| Formula | Case | Theory | Remark | Result |
|---|---|---|---|---|
| formation of [Hf(C$_{3}$H$_{4}$O$_{3}$)(OH)$_{2}$(H$_{2}$O)$_{3}$] and H$_{2}$O from [Hf(OH)$_{4}$(H$_{2}$O)$_{2}$] and C$_{3}$H$_{6}$O$_{3}$ in aqueous solution | ligand, in any protonation state: L-lactate | ωB97M-V/SMD//B3LYP-D4 with no outer waters | not checked against measurements, and ωB97M-V/SMD's mean absolute error on binding constants is 8.1 log units | log_10 K (25 °C) 5.4; standard Gibbs free energy change for the reaction at 25 °C -30.6 kJ/mol |
| formation of [MoO$_{2}$(C$_{2}$H$_{4}$NO$_{2}$)(C$_{2}$H$_{5}$NO$_{2}$)(OH)] and H$_{2}$O from [MoO$_{2}$(C$_{2}$H$_{4}$NO$_{2}$)(OH)(H$_{2}$O)] and C$_{2}$H$_{5}$NO$_{2}$ in aqueous solution | ligand, in any protonation state: glycinate | PBE0-D3(BJ)/SMD//B3LYP-D4 with no outer waters | not checked against measurements, and ωB97M-V/SMD's mean absolute error on binding constants is 8.1 log units | log_10 K (25 °C) 4.1 |
| formation of [MoO$_{2}$(C$_{2}$H$_{4}$NO$_{2}$)(OH)(H$_{2}$O)] and H$_{2}$O from [MoO$_{2}$(OH)$_{2}$(H$_{2}$O)] and C$_{2}$H$_{5}$NO$_{2}$ in aqueous solution | ligand, in any protonation state: acetohydroxamate | ωB97M-V/SMD//B3LYP-D4 with 12 explicit outer waters | not checked against measurements, and ωB97M-V/SMD's mean absolute error on binding constants is 1.8 log units | log_10 K (25 °C) 8.7; standard Gibbs free energy change for the reaction at 25 °C -49.4 kJ/mol |
| [TiO(C$_{2}$O$_{4}$)(OH)$_{2}$]²⁻(aq) + C$_{2}$H$_{2}$O$_{4}$(aq) ⇌ [Ti(C$_{2}$O$_{4}$)$_{2}$(OH)$_{2}$]²⁻(aq) + H$_{2}$O | ligand, in any protonation state: oxalate | r2SCAN-D4/SMD//B3LYP-D4 with no outer waters | not checked against measurements, and ωB97M-V/SMD's mean absolute error on binding constants is 8.1 log units | log_10 K (25 °C) 18.8 |
| the aqueous equilibrium [Ti(C2H3O2)(OH)3(H2O)] + C2H4O2 ⇌ [TiO(C2H3O2)2(H2O)2] + H2O | ligand, in any protonation state: acetate | PBE0-D3(BJ)/SMD//B3LYP-D4 with no outer waters | not checked against measurements, and ωB97M-V/SMD's mean absolute error on binding constants is 8.1 log units | log_10 K (25 °C) 0.5 |
| reaction [GeCl$_{3}$(OH)$_{3}$]²⁻ + Cl⁻ + H⁺ ⇌ [GeCl$_{4}$(OH)$_{2}$]²⁻ + H$_{2}$O in aqueous solution | - | r2SCAN-D4/SMD//B3LYP-D4 with no outer waters and a literature proton hydration energy | not checked against measurements, and ωB97M-V/SMD's mean absolute error on binding constants is 8.1 log units | log_10 K (25 °C) 7.1 |
| the aqueous equilibrium [MoO3(OH)]⁻ + C4H6O6 ⇌ [MoO2(C4H4O6)(OH)(H2O)]⁻ | ligand, in any protonation state: L-tartrate | PBE0-D3(BJ)/SMD//B3LYP-D4 with 12 explicit outer waters | not checked against measurements, and ωB97M-V/SMD's mean absolute error on binding constants is 1.8 log units | log_10 K (25 °C) 0.2 |
| aqueous equilibrium [SiO(OH)3]⁻ + C6H6O3 ⇌ [Si(C6H5O3)(OH)4]⁻ | ligand, in any protonation state: maltolate | r2SCAN-D4/SMD//B3LYP-D4 with 12 explicit outer waters | not checked against measurements, and ωB97M-V/SMD's mean absolute error on binding constants is 1.8 log units | log_10 K (25 °C) -4.8 |
| formation of [WF$_{5}$(OH)] and H$_{2}$O from [WOF$_{4}$(H$_{2}$O)] and HF in aqueous solution | - | ωB97M-V/SMD//B3LYP-D4 with no outer waters | not checked against measurements, and ωB97M-V/SMD's mean absolute error on binding constants is 8.1 log units | log_10 K (25 °C) -9.4; standard Gibbs free energy change for the reaction at 25 °C 53.9 kJ/mol |
| 1:1 complex formation in water (Ge(OH)$_{4}$ + HF ⇄ GeF(OH)$_{3}$(H$_{2}$O)) | - | ωB97M-V/SMD//B3LYP-D4 with no outer waters | not checked against measurements, and ωB97M-V/SMD's mean absolute error on binding constants is 8.1 log units | log_10 K (25 °C) 2.9; standard Gibbs free energy change for the reaction at 25 °C -16.7 kJ/mol |
| the aqueous equilibrium [TaO(OH)3(H2O)2] + CH2O2 ⇌ [Ta(CHO2)(OH)4(H2O)] + H2O | ligand, in any protonation state: formate | ωB97M-V/SMD//B3LYP-D4 with 12 explicit outer waters | not checked against measurements, and ωB97M-V/SMD's mean absolute error on binding constants is 1.8 log units | log_10 K (25 °C) 3.4; standard Gibbs free energy change for the reaction at 25 °C -19.4 kJ/mol |
| aqueous equilibrium [CrO3F]⁻ + HF ⇌ [CrO2F2(OH)]⁻ | - | PBE0-D3(BJ)/SMD//B3LYP-D4 with no outer waters | not checked against measurements, and ωB97M-V/SMD's mean absolute error on binding constants is 8.1 log units | log_10 K (25 °C) -12.6 |
| formation of [As(C$_{3}$H$_{3}$O$_{4}$)(OH)$_{2}$] and H$_{2}$O from [As(OH)$_{3}$] and C$_{3}$H$_{4}$O$_{4}$ in aqueous solution | ligand, in any protonation state: malonate | PBE0-D3(BJ)/SMD//B3LYP-D4 with no outer waters | not checked against measurements, and ωB97M-V/SMD's mean absolute error on binding constants is 8.1 log units | log_10 K (25 °C) -0.9 |
| [Sn(HO$_{2}$)(OH)$_{5}$]²⁻(aq) + H$_{2}$O$_{2}$(aq) ⇌ [Sn(HO$_{2}$)$_{2}$(OH)$_{4}$]²⁻(aq) + H$_{2}$O | ligand, in any protonation state: peroxide | PBE0-D3(BJ)/SMD//B3LYP-D4 with no outer waters | not checked against measurements, and ωB97M-V/SMD's mean absolute error on binding constants is 8.1 log units | log_10 K (25 °C) 2.1 |
| formation of [Zr(C$_{2}$H$_{3}$O$_{2}$)(OH)$_{3}$(H$_{2}$O)$_{2}$] and H$_{2}$O from [Zr(OH)$_{4}$(H$_{2}$O)$_{2}$] and C$_{2}$H$_{4}$O$_{2}$ in aqueous solution | ligand, in any protonation state: acetate | ωB97M-V/SMD//B3LYP-D4 with 12 explicit outer waters plus a DLPNO-CCSD(T) correction found without them | not checked against measurements, and ωB97M-V/SMD's mean absolute error on binding constants is 1.8 log units | log_10 K (25 °C) 4.5 |
| the aqueous equilibrium [CrO2(OH)2] + HF ⇌ [CrO2F(OH)] + H2O | - | DLPNO-CCSD(T)/CBS//B3LYP-D4 plus ωB97M-V/SMD solvation with no outer waters | not checked against measurements, and ωB97M-V/SMD's mean absolute error on binding constants is 8.1 log units; a large T1 diagnostic | log_10 K (25 °C) 1.0 |
| formation of [Si(C$_{2}$H$_{2}$O$_{3}$)(OH)$_{2}$(H$_{2}$O)] and H$_{2}$O from [Si(OH)$_{4}$] and C$_{2}$H$_{4}$O$_{3}$ in aqueous solution | ligand, in any protonation state: glycolate | ωB97M-V/C-PCM//B3LYP-D4 with no outer waters | not checked against measurements, and ωB97M-V/SMD's mean absolute error on binding constants is 8.1 log units | log_10 K (25 °C) -4.9 |
| conversion of [NbOCl(OH)₃(H₂O)]⁻ to [NbOCl₂(OH)₂(H₂O)]⁻ in water that consumes one Cl⁻ and one H⁺ and releases one H₂O | - | ωB97M-V/SMD//B3LYP-D4 with 12 explicit outer waters | not checked against measurements, and ωB97M-V/SMD's mean absolute error on binding constants is 1.8 log units | log_10 K (25 °C) -1.8; standard Gibbs free energy change for the reaction at 25 °C 10.3 kJ/mol |
| the aqueous equilibrium [WO2F2(OH)(H2O)]⁻ + HF ⇌ [WO2F3(H2O)]⁻ + H2O | - | PBE0-D3(BJ)/SMD//B3LYP-D4 with no outer waters | not checked against measurements, and ωB97M-V/SMD's mean absolute error on binding constants is 8.1 log units | log_10 K (25 °C) 6.3 |
| aqueous equilibrium [B(OH)4]⁻ + C2H2O4 ⇌ [B(C2O4)(OH)2]⁻ + 2 H2O | ligand, in any protonation state: oxalate | r2SCAN-D4/SMD//B3LYP-D4 with no outer waters | not checked against measurements, and ωB97M-V/SMD's mean absolute error on binding constants is 8.1 log units | log_10 K (25 °C) 15.1 |
| formation of [Zr(CHO$_{2}$)(OH)$_{3}$(H$_{2}$O)$_{2}$] and H$_{2}$O from [Zr(OH)$_{4}$(H$_{2}$O)$_{2}$] and CH$_{2}$O$_{2}$ in aqueous solution | ligand, in any protonation state: formate | ωB97M-V/SMD//B3LYP-D4 with 12 explicit outer waters plus a DLPNO-CCSD(T) correction found without them | not checked against measurements, and ωB97M-V/SMD's mean absolute error on binding constants is 1.8 log units | log_10 K (25 °C) 4.7 |
| formation of [MoO$_{2}$(C$_{6}$H$_{5}$O$_{3}$)(OH)(H$_{2}$O)] and H$_{2}$O from [MoO$_{2}$(OH)$_{2}$(H$_{2}$O)] and C$_{6}$H$_{6}$O$_{3}$ in aqueous solution | ligand, in any protonation state: maltolate | ωB97M-V/C-PCM//B3LYP-D4 with no outer waters | not checked against measurements, and ωB97M-V/SMD's mean absolute error on binding constants is 8.1 log units | log_10 K (25 °C) 6.8 |
| [Ti(OH)$_{4}$(H$_{2}$O)$_{2}$](aq) + NH$_{2}$OH ⇌ [Ti(NH$_{2}$O)(OH)$_{3}$(H$_{2}$O)](aq) + 2 H$_{2}$O | ligand, in any protonation state: hydroxylamine | ωB97M-V/SMD//B3LYP-D4 with 12 explicit outer waters plus a DLPNO-CCSD(T) correction found without them | not checked against measurements, and ωB97M-V/SMD's mean absolute error on binding constants is 1.8 log units | log_10 K (25 °C) 6.5 |
| formation of [TaO(NH$_{3}$)(OH)$_{3}$(H$_{2}$O)] and H$_{2}$O from [TaO(OH)$_{3}$(H$_{2}$O)$_{2}$] and NH$_{3}$ in aqueous solution | - | LC-ωPBE-D3(BJ)/SMD//B3LYP-D4 with no outer waters | not checked against measurements, and ωB97M-V/SMD's mean absolute error on binding constants is 8.1 log units | log_10 K (25 °C) 4.9 |
| the aqueous equilibrium [VO2(OH)2]⁻ + C2H4O2 ⇌ [VO2(C2H3O2)(OH)]⁻ + H2O | ligand, in any protonation state: acetate | LC-ωPBE-D3(BJ)/SMD//B3LYP-D4 with no outer waters | not checked against measurements, and ωB97M-V/SMD's mean absolute error on binding constants is 8.1 log units | log_10 K (25 °C) 0.2 |
| the aqueous equilibrium [ZrCl(OH)(H2O)6]²⁺ + Cl⁻ + H⁺ ⇌ [ZrCl2(H2O)6]²⁺ + H2O | - | PBE0-D3(BJ)/SMD//B3LYP-D4 with 12 explicit outer waters | not checked against measurements, and ωB97M-V/SMD's mean absolute error on binding constants is 1.8 log units | log_10 K (25 °C) -3.7 |
| binding of C$_{3}$H$_{4}$O$_{4}$ to [MoO$_{4}$]²⁻ in water to give [MoO$_{3}$(C$_{3}$H$_{2}$O$_{4}$)(H$_{2}$O)]²⁻ | ligand, in any protonation state: malonate | ωB97M-V/SMD//B3LYP-D4 with no outer waters | not checked against measurements, and ωB97M-V/SMD's mean absolute error on binding constants is 8.1 log units | log_10 K (25 °C) 4.9; standard Gibbs free energy change for the reaction at 25 °C -27.8 kJ/mol |
| the aqueous equilibrium [VO2(H2O)4]⁺ + HF ⇌ [VOF(OH)(H2O)3]⁺ + H2O | - | r2SCAN-D4/SMD//B3LYP-D4 with 12 explicit outer waters | not checked against measurements, and ωB97M-V/SMD's mean absolute error on binding constants is 1.8 log units | log_10 K (25 °C) 0.9 |
| [Hf(C$_{2}$H$_{3}$O$_{2}$)(OH)$_{3}$(H$_{2}$O)$_{3}$](aq) + C$_{2}$H$_{4}$O$_{2}$ ⇌ [Hf(C$_{2}$H$_{3}$O$_{2}$)$_{2}$(OH)$_{2}$(H$_{2}$O)$_{2}$](aq) + 2 H$_{2}$O | ligand, in any protonation state: acetate | r2SCAN-D4/SMD//B3LYP-D4 with 12 explicit outer waters | not checked against measurements, and ωB97M-V/SMD's mean absolute error on binding constants is 1.8 log units | log_10 K (25 °C) 2.6 |
| [SiO$_{2}$F(OH)]²⁻(aq) + HF(aq) ⇌ [SiO$_{2}$F$_{2}$]²⁻(aq) + H$_{2}$O | - | PBE0-D3(BJ)/SMD//B3LYP-D4 with no outer waters | not checked against measurements, and ωB97M-V/SMD's mean absolute error on binding constants is 8.1 log units | log_10 K (25 °C) 9.2 |
| aqueous-phase complexation reaction TiO(SO$_{4}$)(H$_{2}$O)$_{4}$ + HSO$_{4}$⁻ + H⁺ ⇌ Ti(SO$_{4}$)$_{2}$(H$_{2}$O)$_{4}$ + H$_{2}$O | ligand, in any protonation state: sulfate | PBE0-D3(BJ)/SMD//B3LYP-D4 with 12 explicit outer waters | not checked against measurements, and ωB97M-V/SMD's mean absolute error on binding constants is 1.8 log units | log_10 K (25 °C) -5.1 |
| formation of [MoF$_{3}$(OH)(H$_{2}$O)$_{2}$] and H$_{2}$O from [MoF$_{2}$(OH)$_{2}$(H$_{2}$O)$_{2}$] and HF in aqueous solution | - | ωB97M-V/SMD//B3LYP-D4 with 12 explicit outer waters | not checked against measurements, and ωB97M-V/SMD's mean absolute error on binding constants is 1.8 log units | log_10 K (25 °C) 3.5; standard Gibbs free energy change for the reaction at 25 °C -20.0 kJ/mol |